Calculated properties

V(Sr)^0 in SrHfCu4Al2 (P-6m2) (simulation box of 32 atoms) was studied in DFT-HSE06, where its density of states within about 0.4 eV of the Fermi energy equals 0.349 states/eV per atom. Within optB88-vdW, Sn2PtS6 (C2/m) is found to have a conduction-band effective mass of 0.45 mₑ. Within r2SCAN+D3(BJ), SrBi2O4 (R-3m) is found to have a conduction-band effective mass of 1.63 mₑ. Sb(Se) (site 4 of 7) in HfSn3SSe7 (P3m1) (1/21 substitution) was studied in HSE06+D3(BJ) (remark: doubtful: a missing or small moment may come from starting with too little spin, or none), where its computed largest Eg near the Fermi energy equals 0.308 eV, its computed E_LUMO − E_HOMO equals 0.000 eV, its M_tot per cell equals 0.000 μB and its largest on-site spin moment equals 0.000 μB. C(i)^0 in Ba8IrO2 (P-1) (simulation box of 33 atoms) was studied in DFT-r2SCAN, where its largest displacement magnitude among host-lattice atoms equals 0.814 Å. Within DFT-r2SCAN, the (11-20) Ti3NiS6 surface (R-3) (slab thickness = 11.5 Å) is found to have a surface energy γ of 0.6 J/m^2. Sc2Sb2Se3Te3 (Cm) was studied in rVV10, where its mean atomic volume equals 29 A^3/atom. the (11-20) CoPt2Cu surface (R3m) (slab thickness = 5.3 Å) was studied in DFT-PBEsol, where its E_vac − EF equals 5.1 eV. S(O) (site 2 of 3) in Ru2O5 (C2/c) (1/20 substitution) was studied in vdW-DF2, where its density of states within about 0.4 eV of the Fermi energy equals 0.658 states/eV per atom. Within DFT-PBEsol, the (100) CsRb4I5 surface (Immm) (slab thickness = 7.8 Å) is found to have a surface energy γ of 0.2 J/m^2. Within DFT-r2SCAN, Rb2MgI4 (I4/mmm) is found to have a C44 of 3.35 GPa, a Poisson's ratio (Voigt–Reuss–Hill average) of 0.316, a longitudinal sound velocity vl (polycrystalline) of 2.410 km/s, a transverse wave speed cT in a polycrystalline solid of 1.250 km/s and a Debye temperature derived from elastic moduli of 118.0 K. Within DFT-PBEsol, the (110) wurtzite-stannite Ag2ZnGeS4 surface (slab thickness = 10.2 Å) is found to have an electron affinity of 4.1 eV. the (110) SiSn surface (Pnnm) (H-terminated 9.8 Å slab) was studied in DFT-r2SCAN, where its surface energy referenced to the bulk and molecular H2 equals 0.467 J/m^2. Within DFT-r2SCAN, MnW3B8 (Pm) is found to have a net spin moment of 0.2 μ_B/atom. Within DFT (LDA), Ta(V) in MAX-phase V2GaC (25% Ta-doped) is found to have a density of states within about 0.4 eV of the Fermi energy of 0.549 states/eV per atom. A two-dimensional crystal of VPtSe4 was studied in DFT-HSE06, where its computed largest Eg near the Fermi energy equals 1.091 eV, its computed E_LUMO − E_HOMO equals 1.091 eV and its largest on-site spin moment equals 1.287 μB.